Relaxed structures from a DFT study of the reaction Si-O + NH3 → Si-NH2 + H-O of one molecule with one Si-O bond in amorphous Y2Si2O7

They can include metastable forms, forms that only their symmetry keeps from distorting, and reference structures, such as a clean host or a free molecule. Many lattices were held, and may come from another functional. Learned potentials proposed many of the starting structures, and made any amorphous part.

A cell of the film with the gas or its products, at a minimum along the reaction's path (3 H, 1 N, 70 O, 20 Si and 20 Y atoms), relaxed in r2SCAN+rVV10:
114
Lattice="11.143 0.1058 -0.0613 0.1051 11.2073 -0.0547 -0.059 -0.0543 11.3881" pbc="T T T"
O 10.946 0.336 0.087
O 3.421 1.611 0.142
O 6.803 6.244 0.068
Si 10.159 7.182 0.069
Y 5.038 4.571 0.265
H 4.563 7.481 0.498
O 10.201 5.651 0.572
H 3.263 6.352 0.752
Y 2.149 8.31 0.839
O 7.72 1.176 0.867
O 8.098 3.85 1.005
O 1.772 5.84 1.016
N 4.16 6.745 1.051
O 1.083 2.279 1.202
O 10.032 8.294 1.297
O 5.678 2.733 1.376
O 6.193 8.358 1.406
Y 9.401 10.946 1.405
Si 2.715 2.114 1.458
Si 7.287 2.59 1.563
Si 6.731 6.738 1.616
O 3.155 3.697 1.804
Y 10.261 3.789 1.813
H 4.204 6.824 2.061
O 3.778 9.447 2.064
Si 2.213 4.981 2.337
O 5.928 5.598 2.417
O 8.13 6.902 2.405
Si 5.335 9.296 2.486
O 9.647 1.751 2.607
O 3.045 1.159 2.722
Si 9.181 8.069 2.691
O 1.359 8.377 2.947
O 0.868 4.414 3.018
O 8.56 9.52 2.979
O 5.957 10.716 2.98
O 0.258 11.001 3.089
O 7.269 2.813 3.257
Y 5.118 1.667 3.374
O 3.119 5.806 3.351
Y 2.294 10.409 3.69
Si 10.436 1.053 3.836
O 10.185 7.492 3.807
O 5.505 8.308 3.812
O 9.413 4.373 3.875
Si 0.53 7.907 4.251
Si 8.013 3.786 4.435
Y 4.938 5.396 4.408
O 0.254 2.096 4.609
O 4.295 3.18 4.674
Y 7.54 10.412 4.774
O 9.455 0.324 4.921
Y 0.19 4.647 5.065
O 7.002 4.851 5.114
O 1.125 6.67 5.153
O 6.186 1.183 5.29
O 3.384 8.976 5.268
O 0.585 9.156 5.326
O 2.344 0.571 5.4
Si 4.94 8.516 5.352
O 8.366 2.681 5.605
Si 1.335 1.717 5.828
O 8.773 9.005 5.887
O 2.018 3.236 6.03
O 5.088 7.051 5.99
O 5.802 9.696 6.031
Si 3.728 3.263 6.213
Si 7.17 1.911 6.364
O 4.288 4.707 6.643
Y 2.009 8.033 6.693
Y 10.438 10.594 6.736
O 10.404 4.095 6.861
O 9.875 6.674 6.878
O 0.377 1.269 7.042
Si 8.901 8.017 7.158
O 7.518 0.642 7.31
O 3.981 2.079 7.268
O 6.508 3.091 7.327
Y 6.219 5.618 7.425
Y 5.282 11.156 7.638
Si 9.788 5.296 7.76
O 7.495 7.548 7.785
O 1.188 9.709 8.083
O 8.268 5.049 8.211
O 2.5 6.422 8.154
O 9.785 8.915 8.165
O 3.53 8.779 8.409
Y 10.353 2.443 8.541
O 3.264 0.044 8.81
O 9.813 0.351 8.818
Si 6.595 2.894 8.96
Si 3.649 7.221 9.016
O 10.635 5.072 9.15
O 5.204 6.858 9.056
Si 2.503 9.959 9.051
O 6.369 10.087 9.186
O 5.697 1.62 9.389
O 8.145 2.611 9.378
Y 3.294 2.162 9.504
O 6.155 4.259 9.686
Y 7.735 0.367 9.847
O 1.067 1.894 9.833
Y 7.04 8.186 9.893
Y 10.774 9.809 9.891
Y 1.49 5.522 10.151
O 3.225 4.243 10.286
O 8.917 7.132 10.371
O 2.937 7.255 10.44
Y 8.497 4.81 10.483
O 1.954 9.779 10.552
O 0.317 7.569 10.817
O 8.723 9.916 10.88
O 10.203 2.869 11.016
Si 0.258 1.677 11.234

A cell of the film with the gas or its products, at a minimum along the reaction's path (3 H, 1 N, 70 O, 20 Si and 20 Y atoms), relaxed in r2SCAN+rVV10:
114
Lattice="11.143 0.1058 -0.0613 0.1051 11.2073 -0.0547 -0.059 -0.0543 11.3881" pbc="T T T"
O 10.958 0.239 0.136
O 6.971 6.217 0.094
Si 10.109 7.137 0.105
O 3.516 1.939 0.173
Y 4.791 4.083 0.272
H 4.5 6.864 0.378
O 10.234 5.594 0.58
O 7.809 1.049 0.824
H 5.568 8.488 0.839
Y 2.291 8.244 0.884
O 8.14 3.722 1.044
O 2.014 5.915 1.004
O 6.073 9.338 1.026
O 1.067 2.245 1.189
N 4.894 7.096 1.302
O 9.625 8.123 1.325
O 5.745 2.453 1.374
Y 9.394 10.785 1.414
Si 2.677 2.146 1.511
Si 7.355 2.429 1.588
Si 6.455 6.298 1.611
Y 10.288 3.736 1.809
O 3.115 3.708 1.952
H 4.223 6.85 2.045
O 3.647 9.624 2.138
O 5.85 4.982 2.314
Si 2.244 5.095 2.373
Si 5.249 9.643 2.431
O 9.617 1.708 2.569
O 7.584 6.963 2.6
O 3.009 1.145 2.71
Si 8.838 7.975 2.752
O 1.182 8.338 2.873
O 0.858 4.55 3
O 8.405 9.502 3.033
O 0.198 10.972 3.094
O 5.878 10.952 3.128
O 7.284 2.675 3.285
O 3.16 5.967 3.342
Y 5.056 1.773 3.446
O 5.496 8.509 3.635
Y 2.201 10.374 3.728
Si 10.392 1.043 3.82
O 9.37 4.323 3.837
O 9.979 7.452 3.795
Si 0.357 7.883 4.191
Si 7.989 3.71 4.417
Y 4.924 5.34 4.38
O 0.215 2.111 4.567
O 4.162 3.253 4.711
Y 7.497 10.489 4.811
O 9.432 0.342 4.931
Y 0.09 4.648 5.061
O 6.975 4.788 5.069
O 1 6.663 5.098
Si 4.956 8.532 5.201
O 3.364 8.892 5.223
O 0.521 9.125 5.281
O 2.303 0.609 5.383
O 6.08 1.258 5.401
O 8.336 2.674 5.646
Si 1.288 1.751 5.808
O 5.249 7.061 5.779
O 8.762 9.04 5.905
O 1.925 3.293 6.035
O 5.759 9.699 5.98
Si 3.628 3.363 6.253
Si 7.124 1.952 6.425
O 4.229 4.811 6.631
Y 1.975 7.976 6.643
Y 10.438 10.588 6.727
O 9.853 6.619 6.848
O 10.347 4.06 6.868
O 0.348 1.283 7.027
Si 8.934 8.006 7.137
O 7.509 0.658 7.324
O 3.885 2.176 7.294
Y 6.269 5.654 7.337
O 6.469 3.134 7.39
Y 5.329 11.102 7.644
Si 9.775 5.269 7.788
O 7.535 7.546 7.775
O 1.238 9.683 8.034
O 9.892 8.851 8.123
O 8.252 5.034 8.254
O 2.449 6.471 8.254
O 3.578 8.726 8.395
Y 10.331 2.417 8.559
O 3.407 11.195 8.74
O 9.818 0.311 8.82
Si 6.554 2.858 9.016
O 5.261 6.807 8.958
Si 3.713 7.189 9.039
Si 2.547 9.893 9.016
O 10.673 5.031 9.144
O 6.445 10.031 9.132
O 5.66 1.562 9.381
Y 3.185 2.089 9.415
O 8.12 2.57 9.387
O 1.045 1.708 9.845
O 6.115 4.154 9.85
Y 7.756 0.319 9.87
Y 7.141 8.158 9.906
Y 10.832 9.765 9.873
O 3.089 4.169 10.163
Y 1.497 5.559 10.196
O 9.02 7.04 10.26
Y 8.462 4.744 10.518
O 2.014 9.676 10.516
O 3.196 7.16 10.559
O 8.788 9.821 10.818
O 10.207 2.795 10.995
O 0.314 7.624 11.039
Si 0.228 1.579 11.244

A cell of the film after the reaction (3 H, 1 N, 70 O, 20 Si and 20 Y atoms), relaxed in r2SCAN+rVV10:
114
Lattice="11.143 0.1058 -0.0613 0.1051 11.2073 -0.0547 -0.059 -0.0543 11.3881" pbc="T T T"
O 10.978 0.229 0.109
O 3.505 1.895 0.145
O 6.766 6.156 0.077
Si 10.097 7.093 0.079
Y 4.837 4.138 0.237
O 10.208 5.552 0.558
H 4.746 7.498 0.659
H 6.49 10.432 0.815
O 7.74 0.977 0.854
Y 2.184 8.215 0.888
O 6.178 9.51 0.875
O 8.11 3.681 1.012
O 1.944 5.908 1.002
O 1.064 2.256 1.157
O 9.764 8.105 1.329
O 5.714 2.461 1.362
Y 9.438 10.77 1.407
Si 2.678 2.143 1.479
Si 7.322 2.398 1.577
Si 6.474 6.358 1.642
N 5.1 7.512 1.628
Y 10.28 3.704 1.794
O 3.115 3.711 1.899
O 3.612 9.506 2.113
H 4.374 7.057 2.21
O 5.729 5.082 2.267
Si 5.247 9.323 2.311
Si 2.242 5.08 2.353
O 9.614 1.67 2.543
O 7.734 6.871 2.529
O 2.98 1.131 2.68
Si 8.94 7.93 2.735
O 1.189 8.301 2.92
O 0.866 4.514 2.996
O 8.441 9.436 2.983
O 5.774 10.768 3.032
O 0.192 10.929 3.093
O 7.26 2.655 3.264
O 3.166 5.962 3.306
Y 5.054 1.615 3.402
Y 2.229 10.332 3.698
Si 10.363 0.994 3.81
O 9.365 4.286 3.819
O 10.022 7.394 3.822
O 5.632 8.473 3.772
Si 0.388 7.835 4.245
Si 7.977 3.682 4.397
Y 4.882 5.274 4.401
O 0.188 2.06 4.557
O 4.191 3.151 4.685
Y 7.394 10.341 4.73
O 9.368 0.28 4.884
Y 0.092 4.606 5.047
O 6.959 4.768 5.028
O 1.034 6.613 5.148
O 3.364 8.86 5.224
O 6.126 1.146 5.346
Si 4.952 8.482 5.271
O 0.52 9.075 5.33
O 2.296 0.557 5.362
O 8.337 2.641 5.618
Si 1.27 1.687 5.785
O 5.157 6.992 5.853
O 8.713 8.978 5.889
O 1.93 3.216 6.016
O 5.738 9.637 6.082
Si 3.637 3.256 6.221
Si 7.142 1.872 6.382
O 4.2 4.712 6.628
Y 2.005 7.951 6.685
Y 10.379 10.544 6.691
O 9.823 6.598 6.847
O 10.363 4.042 6.867
O 0.317 1.226 6.997
Si 8.884 7.971 7.142
O 7.516 0.625 7.341
O 3.901 2.072 7.266
O 6.462 3.061 7.331
Y 6.226 5.609 7.378
Y 5.3 11.094 7.664
Si 9.764 5.247 7.777
O 7.499 7.509 7.806
O 1.235 9.653 8.043
O 9.844 8.834 8.115
O 8.241 4.99 8.23
O 2.451 6.49 8.376
Y 10.326 2.391 8.531
O 3.583 8.722 8.467
O 9.822 0.287 8.803
O 3.383 11.186 8.785
Si 6.554 2.825 8.961
O 5.259 6.798 8.977
Si 2.525 9.881 9.046
O 10.646 5.034 9.147
Si 3.728 7.201 9.147
O 6.427 10.038 9.16
O 5.66 1.55 9.382
Y 3.195 2.093 9.41
O 8.113 2.554 9.367
O 6.103 4.153 9.743
Y 7.779 0.303 9.824
O 1.041 1.736 9.816
Y 10.812 9.742 9.847
Y 7.038 8.155 9.948
O 3.108 4.169 10.17
Y 1.481 5.519 10.204
O 8.901 7.012 10.336
Y 8.417 4.723 10.497
O 1.965 9.643 10.532
O 3.323 7.166 10.704
O 8.791 9.82 10.829
O 0.284 7.548 10.929
O 10.18 2.761 10.979
Si 0.23 1.575 11.218

A cell of the film with the gas or its products, at a minimum along the reaction's path (3 H, 1 N, 70 O, 20 Si and 20 Y atoms), relaxed in r2SCAN+rVV10:
114
Lattice="11.3825 -0.0127 -0.055 -0.011 11.2241 0.1663 -0.0553 0.1671 11.233" pbc="T T T"
O 8.352 1.44 0.007
Si 7.705 5.309 0.092
O 2.899 2.443 0.182
O 8.726 9.999 0.175
Y 10.173 3.141 0.408
O 6.262 4.615 0.387
O 1.784 6.623 0.522
O 0.338 9.119 0.542
H 10.259 7.112 0.766
H 8.691 7.74 0.815
O 0.11 0.982 0.867
N 9.684 7.951 0.942
O 0.897 3.932 1.025
Si 0.658 5.514 0.983
O 2.907 11.231 1.263
Y 4.33 9.457 1.464
O 8.238 5.505 1.667
O 4.307 7.134 1.696
H 9.909 8.61 1.742
O 4.92 2.498 1.874
O 5.869 11.054 1.984
Y 8.184 11.103 1.981
Y 2.405 2.897 2.316
O 0.081 6.101 2.374
Y 1.073 10.734 2.506
Si 5.585 1.207 2.612
O 9.46 3.122 2.569
Y 6.818 3.993 2.575
O 10.243 9.95 2.644
O 2.776 5.07 2.664
O 7.086 1.771 2.948
Si 3.99 6.137 2.893
Y 9.48 6.689 3.009
O 2.546 9.134 2.988
O 7.923 8.819 3.116
O 5.264 5.309 3.44
O 0.567 3.263 3.631
O 2.328 0.935 3.796
Si 10.378 3.408 3.88
O 8.983 0.368 3.961
O 4.948 0.88 4.082
Si 10.039 10.39 4.215
O 10.197 5.047 4.3
Y 1.184 5.432 4.262
O 3.426 6.952 4.297
Si 2.315 8.265 4.335
O 3.6 3.083 4.538
O 0.872 7.596 4.47
O 0.19 10.697 4.638
Si 3.554 1.476 4.732
Si 7.968 8.562 4.701
O 7.201 4.02 4.755
O 8.368 7.001 4.883
Y 7.736 1.867 5.132
O 9.784 2.8 5.291
O 9.348 9.349 5.303
O 6.632 9.09 5.485
Y 5.001 4.485 5.552
O 2.8 9.075 5.66
Y 8.752 5.117 5.979
O 1.002 4.406 6.138
O 3.412 0.936 6.263
Y 1.512 10.957 6.299
O 6.836 0.388 6.435
O 6.035 6.34 6.361
O 5.855 2.787 6.795
Y 4.348 7.877 6.787
Si 6.658 10.042 6.848
O 11.19 0.68 6.987
O 3.694 5.377 7.165
O 8.275 3.375 7.331
O 0.715 6.797 7.368
Si 0.696 5.165 7.486
O 5.184 9.865 7.52
O 0.683 9.395 7.639
Y 10.341 2.501 7.666
O 7.865 9.464 7.746
O 10.506 4.85 7.817
O 8.204 6.438 7.771
Si 6.602 6.307 7.886
Y 9.939 10.297 7.932
Y 4.944 0.943 8.022
Si 6.816 3.362 7.971
Si 1.339 8.044 8.216
O 2.934 7.928 8.418
Si 3.29 4.542 8.512
O 6.316 4.806 8.499
O 8.893 1.036 8.565
O 3.887 3.031 8.58
O 1.649 4.627 8.679
O 5.75 7.401 8.713
O 6.669 2.402 9.284
Y 9.726 6.38 9.36
O 9.658 8.668 9.572
O 0.71 7.814 9.71
O 6.715 11.182 9.698
Si 7.781 1.145 9.757
O 10.993 2.328 9.792
O 3.874 5.167 9.918
Y 7.16 9.043 9.882
O 1.698 0.661 9.977
O 10.726 10.85 10.072
O 4.335 0.921 10.172
Si 0.181 0.964 10.477
O 8.616 4.492 10.463
Y 4.213 7.257 10.505
O 7.772 6.897 10.576
Y 4.82 3.272 10.684
Si 10.102 9.513 10.926
Si 2.943 1.054 10.959
O 2.822 8.957 11.049
O 10.735 5.756 11.138
Si 1.394 8.271 11.125
O 5.524 8.821 11.172

A cell of the film with the gas or its products, at a minimum along the reaction's path (3 H, 1 N, 70 O, 20 Si and 20 Y atoms), relaxed in r2SCAN+rVV10:
114
Lattice="11.3825 -0.0127 -0.055 -0.011 11.2241 0.1663 -0.0553 0.1671 11.233" pbc="T T T"
O 8.326 1.332 -0.019
Si 7.633 5.387 0.094
O 2.93 2.38 0.201
Si 1.704 8.112 0.151
O 1.924 6.481 0.298
H 10.496 7.182 0.273
Y 10.169 3.164 0.386
O 6.118 4.824 0.354
H 8.965 7.638 0.508
N 9.943 7.958 0.647
Si 0.704 5.453 0.759
O 0.913 3.889 0.996
O 0.305 1.097 1.062
O 3.017 11.179 1.311
O 0.963 8.849 1.401
O 8.196 5.609 1.642
H 0.028 8.613 1.576
Y 4.499 9.449 1.571
O 4.318 7.143 1.845
O 4.989 2.563 1.853
O 5.948 11.128 1.977
Y 8.23 11.077 1.966
O 0.062 6.138 2.076
Y 2.375 2.895 2.321
O 9.49 3.147 2.499
Si 5.631 1.268 2.613
Y 6.831 4.068 2.613
O 2.8 5.067 2.646
O 10.308 10.094 2.628
Y 1.224 10.76 2.661
Y 9.531 6.951 2.801
O 7.117 1.841 2.986
Si 3.984 6.122 3.006
O 8.004 8.871 3.009
O 2.938 9.351 3.268
O 5.256 5.298 3.532
O 0.589 3.381 3.685
O 2.312 1.023 3.799
Si 10.375 3.504 3.811
O 8.999 0.41 4.018
O 4.933 0.919 4.049
Y 1.101 5.612 4.035
O 10.165 5.164 4.108
O 0.868 7.821 4.096
Si 10.076 10.45 4.201
O 3.344 6.919 4.372
Si 2.363 8.331 4.367
O 3.592 3.098 4.607
Si 7.953 8.586 4.596
Si 3.55 1.489 4.746
O 0.208 10.693 4.741
O 7.18 4.031 4.785
O 8.357 7.028 4.75
Y 7.737 1.875 5.165
O 9.782 2.931 5.234
O 6.572 9.16 5.232
O 9.337 9.367 5.256
Y 4.989 4.463 5.614
O 2.607 8.953 5.847
Y 8.796 5.111 5.866
O 1.095 5.532 6.119
O 3.386 0.884 6.251
O 5.884 6.431 6.329
O 6.776 0.313 6.381
Y 1.483 10.895 6.427
Si 6.508 9.955 6.676
O 5.858 2.698 6.773
O 11.102 0.653 6.969
Y 4.063 7.699 6.966
O 3.685 5.325 7.236
O 8.282 3.284 7.297
O 5.069 9.754 7.415
O 10.448 4.726 7.644
Si 0.584 5.34 7.581
O 7.691 9.3 7.551
Y 9.722 10.203 7.624
O 8.111 6.374 7.66
O 0.488 9.365 7.71
Y 10.313 2.415 7.785
Si 6.506 6.281 7.815
Si 6.82 3.298 7.936
Y 4.932 0.883 7.991
O 0.242 6.813 8.265
O 6.269 4.747 8.384
O 1.553 4.393 8.479
Si 3.213 4.42 8.502
O 8.893 0.861 8.596
O 3.863 2.935 8.551
O 2.663 7.838 8.592
Si 1.102 8.178 8.601
O 5.637 7.269 8.765
O 6.697 2.377 9.28
Y 9.581 6.325 9.263
O 9.467 8.774 9.341
O 6.614 11.152 9.559
Si 7.731 1.046 9.738
Y 6.96 8.994 9.732
O 10.946 2.159 9.897
O 3.731 5.037 9.928
O 1.679 0.55 10.087
O 0.635 8.464 10.144
O 4.332 0.878 10.154
O 8.514 4.487 10.525
O 7.768 6.921 10.495
O 10.74 10.724 10.611
Si 0.212 0.891 10.71
Y 4.813 3.228 10.675
O 10.874 5.575 10.809
Y 4.337 7.008 10.787
Si 9.738 9.485 10.787
Si 2.976 0.98 11.001
O 3.077 8.888 11.169
O 5.621 8.662 11.28
O 8.324 10.029 11.324

A cell of the film after the reaction (3 H, 1 N, 70 O, 20 Si and 20 Y atoms), relaxed in r2SCAN+rVV10:
114
Lattice="11.3825 -0.0127 -0.055 -0.011 11.2241 0.1663 -0.0553 0.1671 11.233" pbc="T T T"
O 8.049 4.013 0.129
O 8.351 9.836 0.119
O 2.972 2.42 0.233
O 1.714 6.405 0.212
Si 1.684 8.062 0.19
O 5.812 5.171 0.31
Si 7.414 5.501 0.259
H 9.185 7.348 0.297
Y 9.988 3.059 0.475
Si 0.495 5.388 0.703
H 10.798 7.451 0.729
N 9.935 7.963 0.653
O 0.792 3.855 1.006
O 0.333 1.131 1.119
O 2.997 11.178 1.283
O 1.012 8.689 1.516
Y 4.5 9.434 1.501
O 5.168 2.572 1.741
O 7.879 5.933 1.791
O 4.194 7.15 1.818
O 5.955 11.102 1.894
O 11.29 6.085 1.988
Y 8.223 11.033 2.005
Y 2.264 2.89 2.312
Si 5.655 1.236 2.544
H 1.006 8.176 2.457
O 9.385 3.233 2.621
Y 6.953 3.97 2.555
Y 1.22 10.716 2.635
O 2.771 5.055 2.676
O 10.286 10.088 2.67
Y 9.394 7.048 2.793
O 7.142 1.715 3.032
Si 4.01 6.08 2.964
O 7.941 8.962 3.094
O 3.086 9.436 3.293
O 5.287 5.232 3.434
O 0.533 3.425 3.719
O 2.229 1.022 3.801
O 1.081 7.866 3.811
O 4.852 0.892 3.918
Si 10.328 3.577 3.896
Y 1.055 5.628 3.982
O 9.113 0.491 4.084
O 10.142 5.237 4.174
Si 10.101 10.466 4.24
Si 2.557 8.344 4.33
O 3.489 6.924 4.376
O 3.575 3.076 4.561
Si 3.523 1.468 4.688
O 7.205 3.989 4.746
Si 7.923 8.643 4.674
O 8.35 7.097 4.806
O 0.252 10.578 4.761
Y 7.778 1.88 5.197
O 9.793 2.991 5.328
O 6.518 9.137 5.318
O 9.311 9.428 5.309
Y 5.022 4.435 5.517
O 2.634 8.9 5.84
Y 8.722 5.173 5.896
O 1.144 5.829 6.065
O 3.424 0.869 6.203
O 6.731 0.336 6.375
O 6.013 6.274 6.386
Y 1.522 10.889 6.421
Si 6.497 9.979 6.736
O 5.905 2.763 6.806
Y 4.136 7.657 6.947
O 11.164 0.704 6.977
O 3.718 5.293 7.167
O 8.324 3.361 7.396
O 10.476 4.864 7.542
Si 0.627 5.423 7.485
O 5.072 9.755 7.481
O 7.722 9.352 7.575
Y 9.755 10.272 7.641
O 0.518 9.367 7.706
Y 10.393 2.494 7.789
O 8.159 6.39 7.755
Si 6.557 6.226 7.91
Y 4.936 0.905 8
Si 6.851 3.313 7.999
O 1.535 4.298 8.245
Si 3.196 4.378 8.408
O 0.415 6.812 8.368
O 3.871 2.912 8.524
O 8.919 0.893 8.57
O 6.328 4.734 8.584
O 2.764 7.921 8.577
Si 1.202 8.241 8.629
O 5.657 7.266 8.758
Y 9.721 6.552 9.226
O 6.72 2.346 9.308
O 9.497 8.861 9.372
O 6.643 11.131 9.552
Si 7.761 1.022 9.734
Y 6.983 8.979 9.75
O 3.608 5.036 9.84
O 10.905 2.184 9.939
O 1.668 0.635 10.096
O 4.337 0.89 10.15
O 0.679 8.557 10.15
O 7.863 6.773 10.439
Y 4.835 3.332 10.666
Y 4.306 6.973 10.733
O 10.756 10.751 10.743
Si 0.212 0.941 10.757
O 10.593 5.378 10.804
Si 9.744 9.513 10.867
Si 2.99 1.024 11.001
O 8.345 1.415 11.209
O 3.062 8.816 11.153
O 5.651 8.585 11.274

A cell of the film after the gas was taken out (70 O, 20 Si and 20 Y atoms), relaxed in r2SCAN+rVV10:
110
Lattice="11.3825 -0.0127 -0.055 -0.011 11.2241 0.1663 -0.0553 0.1671 11.233" pbc="T T T"
O 8.475 1.3 0.006
Si 7.731 5.385 0.149
O 2.928 2.489 0.173
O 1.813 6.436 0.343
Y 10.132 3.131 0.427
O 6.292 4.672 0.464
O 11.338 8.558 0.5
O 8.776 9.492 0.454
O 0.081 0.904 0.936
Si 0.641 5.434 0.929
O 0.874 3.857 1.032
O 2.882 0.075 1.138
Y 4.259 9.498 1.444
O 8.288 5.716 1.681
O 4.253 7.172 1.698
O 4.934 2.546 1.867
O 5.834 11.105 1.911
Y 8.132 10.986 2
Y 2.421 2.922 2.33
O 0.172 6.155 2.291
Si 5.586 1.242 2.586
O 9.377 3.238 2.567
Y 6.936 4.083 2.601
Y 1.084 10.769 2.635
O 2.793 5.077 2.685
Y 9.7 7.136 2.751
O 10.306 9.557 2.832
Si 4 6.157 2.902
O 7.09 1.774 2.951
O 2.582 9.208 3.047
O 7.694 9.11 3.201
O 5.288 5.35 3.449
O 0.538 3.329 3.583
O 9.113 0.382 3.808
Si 10.357 3.552 3.831
O 2.279 0.942 3.869
O 4.908 0.85 4.025
O 10.209 5.2 4.198
Y 1.165 5.485 4.25
O 3.424 6.978 4.307
Si 10.041 10.318 4.254
O 0.864 7.655 4.412
Si 2.325 8.292 4.36
O 3.62 3.07 4.535
Si 3.563 1.468 4.74
O 8.435 7.104 4.654
Si 7.88 8.62 4.71
O 0.168 10.689 4.726
O 7.204 4.01 4.773
Y 7.823 1.863 5.079
O 9.791 2.926 5.252
O 9.212 9.458 5.411
Y 5.032 4.459 5.545
O 6.553 8.967 5.615
O 2.789 9.066 5.715
Y 8.738 5.219 5.862
O 1.023 4.359 6.101
O 6.909 0.347 6.35
O 3.445 0.944 6.28
O 6.096 6.284 6.348
Y 1.521 10.981 6.349
O 5.917 2.767 6.822
Y 4.396 7.877 6.79
Si 6.642 10.039 6.892
O 11.191 0.705 7.015
O 3.752 5.38 7.168
O 0.919 6.787 7.185
O 8.341 3.447 7.34
Si 0.767 5.173 7.432
O 0.651 9.386 7.638
O 5.166 9.927 7.569
Y 10.383 2.56 7.665
O 8.231 6.455 7.731
O 10.578 4.928 7.8
O 7.824 9.47 7.821
Si 6.632 6.284 7.889
Y 9.893 10.301 7.883
Y 4.946 0.975 8.041
Si 6.886 3.365 7.982
Si 1.362 8.029 8.142
O 2.95 7.985 8.444
O 8.918 1.036 8.532
Si 3.34 4.54 8.51
O 6.36 4.794 8.534
O 3.929 3.029 8.591
O 1.697 4.629 8.646
O 5.742 7.381 8.684
O 6.732 2.383 9.297
Y 9.719 6.356 9.37
O 9.623 8.655 9.524
O 0.646 7.678 9.583
Si 7.837 1.132 9.754
O 10.964 2.292 9.829
O 6.814 11.132 9.818
O 3.92 5.171 9.913
Y 7.112 8.96 9.924
O 1.669 0.672 10.025
O 4.319 0.905 10.181
O 10.705 10.804 10.177
Si 0.158 0.951 10.546
O 8.568 4.467 10.543
O 7.785 6.893 10.509
Y 4.072 7.281 10.488
Y 4.875 3.313 10.721
Si 10.072 9.45 10.864
Si 2.936 1.094 10.976
O 10.704 5.654 11.117
Si 1.233 8.07 11.068
O 5.355 8.864 11.081
O 2.547 8.955 11.131

A cell of the film with the gas or its products, at a minimum along the reaction's path (3 H, 1 N, 70 O, 20 Si and 20 Y atoms), relaxed in r2SCAN+rVV10:
114
Lattice="11.3825 -0.0127 -0.055 -0.011 11.2241 0.1663 -0.0553 0.1671 11.233" pbc="T T T"
O 2.984 2.569 0.15
O 5.807 5.287 0.06
O 8.003 4.032 0.235
Si 7.418 5.568 0.181
O 1.473 6.457 0.169
Si 1.171 8.067 0.249
O 8.643 9.32 0.417
Y 10.003 3.011 0.461
O 10.939 8.26 0.521
Si 0.325 5.394 0.737
O 0.166 0.959 1.054
O 0.716 3.884 1.073
O 2.053 9.01 1.13
O 3.141 0.226 1.204
Y 4.36 9.467 1.433
O 3.925 6.976 1.486
O 5.323 2.543 1.556
O 7.804 6.134 1.688
O 6.087 11.04 1.719
O 11.086 6.133 1.981
Y 8.371 11.108 1.968
Si 5.754 1.182 2.349
Y 2.269 2.868 2.339
Y 9.417 7.565 2.276
Y 7.06 3.967 2.438
H 6.229 7.389 2.406
O 9.478 3.157 2.622
Y 1.363 10.557 2.61
O 2.675 5.021 2.727
O 10.448 9.768 2.699
Si 3.938 6.04 2.78
N 5.809 8.23 2.81
O 7.241 1.665 2.882
H 6.586 8.857 3.018
O 5.275 5.215 3.189
O 8.108 9.272 3.28
O 3.258 9.549 3.397
O 4.984 0.819 3.744
H 5.409 7.968 3.704
O 2.317 0.938 3.808
O 0.636 3.336 3.755
O 1.206 7.957 3.761
O 9.271 0.44 3.868
Si 10.432 3.449 3.921
Y 0.938 5.764 3.934
O 3.639 6.959 4.213
Si 10.225 10.393 4.205
O 10.262 5.056 4.277
Si 2.669 8.352 4.284
O 3.732 2.973 4.413
O 8.674 7.146 4.534
Si 3.682 1.365 4.574
O 7.272 3.939 4.613
O 0.353 10.642 4.701
Si 8.189 8.65 4.775
Y 7.857 1.8 5.047
O 9.864 2.771 5.311
Y 5.104 4.391 5.327
O 9.484 9.501 5.445
O 6.778 8.927 5.533
Y 8.737 5.204 5.758
O 2.818 8.853 5.824
O 1.26 6.031 6.021
O 3.642 0.793 6.107
O 6.89 0.272 6.316
O 6.188 6.147 6.265
Y 1.68 10.874 6.309
O 6.037 2.728 6.694
Y 4.331 7.622 6.813
Si 6.709 9.94 6.842
O 3.837 5.238 6.99
O 0.014 0.685 7.107
O 8.442 3.45 7.368
O 10.573 4.92 7.407
Si 0.728 5.465 7.38
O 5.26 9.738 7.543
O 8.248 6.408 7.641
O 0.712 9.255 7.551
Y 10.519 2.52 7.667
Si 6.664 6.16 7.823
O 7.919 9.415 7.77
Y 10.008 10.274 7.778
Y 5.034 0.884 7.946
Si 6.957 3.293 7.896
O 1.606 4.216 7.983
Si 3.26 4.312 8.199
O 8.995 0.96 8.438
O 3.959 2.868 8.362
O 6.411 4.691 8.528
O 0.589 6.747 8.457
O 2.99 7.773 8.487
Si 1.435 8.179 8.505
O 5.758 7.213 8.634
Y 9.786 6.438 9.124
O 6.801 2.3 9.202
O 9.744 8.662 9.397
Si 7.885 1.038 9.638
O 3.573 4.984 9.648
O 6.836 11.06 9.686
Y 6.957 8.892 9.798
O 10.977 2.232 9.877
O 1.215 8.78 9.982
O 4.358 0.966 10.104
O 1.712 0.632 10.162
O 7.936 6.783 10.339
O 10.675 10.797 10.373
Y 4.883 3.369 10.549
Y 4.138 6.896 10.521
Si 0.201 0.932 10.669
O 10.467 5.305 10.812
Si 9.967 9.406 10.811
O 5.142 8.772 10.866
Si 3.032 1.153 11
O 8.494 1.346 11.12
